## Ba<sub>2</sub>Mn<sub>2</sub>Bi<sub>2</sub>O in P6<sub>3</sub>/mmc, #194
r2SCAN+rVV10 results
square root of the per-axis mean-square displacement (MSD) of Ba at 298 K: 0.106 angstrom
square root of the per-axis mean-square displacement (MSD) of Mn at 298 K: 0.104 angstrom
square root of the per-axis mean-square displacement (MSD) of Bi at 298 K: 0.102 angstrom
square root of the per-axis mean-square displacement (MSD) of O at 298 K: 0.108 angstrom

## Bi<sub>2</sub>MgSe<sub>4</sub> in R-3m, #166
r2SCAN+rVV10 results
square root of the per-axis mean-square displacement (MSD) of Bi at 298 K: 0.112 angstrom
square root of the per-axis mean-square displacement (MSD) of Mg at 298 K: 0.116 angstrom
square root of the per-axis mean-square displacement (MSD) of Se at 298 K: 0.106 angstrom

## η-AuSn4 in Ccce
DFT-r2SCAN results
square root of the per-axis mean-square displacement (MSD) of Au at 298 K: 0.130 angstrom
square root of the per-axis mean-square displacement (MSD) of Sn at 298 K: 0.134 angstrom

## beta-Sr<sub>2</sub>SiO<sub>4</sub>
DFT-r2SCAN results
square root of the per-axis mean-square displacement (MSD) of Sr at 298 K: 0.086 angstrom
square root of the per-axis mean-square displacement (MSD) of Si at 298 K: 0.068 angstrom
square root of the per-axis mean-square displacement (MSD) of O at 298 K: 0.100 angstrom